m-ZrO2, N replacing O complexed with Ti replacing Zr, charge 0, spin 1/2, on the O site with 3 Zr at a mean 2.09 Å, about C1 symmetry, nucleus: Zr with 6 O at 2.05 to 2.25 Å and 1 N at 2.18 Å, 2.18 Å from the atom with the most spin by DD-PBE0 on HSE06 geometries (remark: hardly checked against measurements for such a metal; this charge is never the stable one; the isotropic part lacks core polarization) → axial ⁹¹Zr hyperfine coupling b (A∥ = a + 2b) -1.36 MHz
Hf1 O4 Zr1 [Pc, no. 7], W replacing Hf, polar orthorhombic phase, Hf and Zr in alternate (001) planes, charge +1, spin 1/2, about C1 symmetry, nucleus: Zr with 7 O at 2.03 to 2.28 Å, 3.49 Å from the atom with the most spin by HSE06 hybrid DFT (remark: hardly checked against measurements for such a metal; the isotropic part lacks core polarization) → axial ⁹¹Zr hyperfine coupling b (A∥ = a + 2b) -0.37 MHz